{"compound": "interstitial Pt in amorphous Ni₅₅W₄₅", "system": "atom relaxed after insertion at the largest voids, unweighted mean over sites", "method": "RPBE on r2SCAN geometries", "remark": "not checked against measurements; a learned potential made the glass; other atoms move most in some hops", "solution energy at the easiest hop's saddle against bulk Pt [eV]": 1.47}
{"compound": "an extra Zr atom in amorphous TaN", "system": "relaxed from the largest voids, mean over sites", "method": "RPBE on r2SCAN geometries", "remark": "the same calculation in r2SCAN missed its lab check; a learned potential made the glass; an estimate, as the glass settled further at some sites; single hops understate the barrier to diffusion", "solution energy at the easiest hop's saddle against bulk Zr [eV]": 1.56}
{"compound": "interstitial Y in amorphous TaC", "system": "atom relaxed after insertion at the largest voids, unweighted mean over sites", "method": "r2SCAN", "remark": "this method missed its lab check; a learned potential made the glass; an estimate, as the glass settled further at some sites; the glass settled further at some sites; other atoms move most in some hops; single hops understate the barrier to diffusion", "solution energy at the easiest hop's saddle against bulk Y [eV]": 1.53}
{"compound": "interstitial Ti in amorphous Ta₅₀C₂₅N₂₅", "system": "atom relaxed after insertion at the largest voids, unweighted mean over sites", "method": "RPBE on r2SCAN geometries", "remark": "the same calculation in r2SCAN missed its lab check; a learned potential made the glass; a lower path may be missing; the glass settled further at some sites; an estimate, as the glass settled further at some sites; single hops understate the barrier to diffusion", "solution energy at the easiest hop's saddle against bulk Ti [eV]": 0.89}
{"compound": "interstitial Bi in amorphous W₃₆Si₁₄N₅₀", "system": "atom relaxed after insertion at the largest voids, unweighted mean over sites", "method": "r2SCAN", "remark": "this method missed its lab check; a learned potential made the glass; an estimate, as the glass settled further at some sites; a lower path may be missing; the glass settled further at some sites; single hops understate the barrier to diffusion", "solution energy at the easiest hop's saddle against bulk Bi [eV]": 3.93}
{"compound": "interstitial Al in amorphous TiB₂", "system": "atom relaxed after insertion at the largest voids, unweighted mean over sites", "method": "RPBE on r2SCAN geometries", "remark": "the same calculation in r2SCAN missed its lab check; a learned potential made the glass; the glass settled further at some sites; an estimate, as the glass settled further at some sites; other atoms move most in some hops; single hops understate the barrier to diffusion", "solution energy at the easiest hop's saddle against bulk Al [eV]": 2.21}
{"compound": "interstitial Si in amorphous TaC", "system": "atom relaxed after insertion at the largest voids, unweighted mean over sites", "method": "r2SCAN", "remark": "this method missed its lab check; a learned potential made the glass; the glass settled further at some sites; an estimate, as the glass settled further at some sites; single hops understate the barrier to diffusion", "solution energy at the easiest hop's saddle against bulk Si [eV]": 1.83}
{"compound": "interstitial Hf in amorphous Ta₅₀Si₂₀N₃₀", "system": "atom relaxed after insertion at the largest voids, unweighted mean over sites", "method": "r2SCAN", "remark": "this method missed its lab check; a learned potential made the glass; other atoms move most in some hops; an estimate, as the glass settled further at some sites; a lower path may be missing; single hops understate the barrier to diffusion", "solution energy at the easiest hop's saddle against bulk Hf [eV]": 2.08}
{"compound": "interstitial Nb in amorphous Ti₃₇Al₂₇C₃₆", "system": "atom relaxed after insertion at the largest voids, unweighted mean over sites", "method": "RPBE on r2SCAN geometries", "remark": "the same calculation in r2SCAN missed its lab check; a learned potential made the glass; an estimate, as the glass settled further at some sites; other atoms move most in some hops; single hops understate the barrier to diffusion", "solution energy at the easiest hop's saddle against bulk Nb [eV]": 1.34}
{"compound": "interstitial Bi in amorphous W₂C", "system": "atom relaxed after insertion at the largest voids, unweighted mean over sites", "method": "RPBE on r2SCAN geometries", "remark": "the same calculation in r2SCAN missed its lab check; a learned potential made the glass; an estimate, as the glass settled further at some sites; other atoms move most in some hops; single hops understate the barrier to diffusion", "solution energy at the easiest hop's saddle against bulk Bi [eV]": 5.98}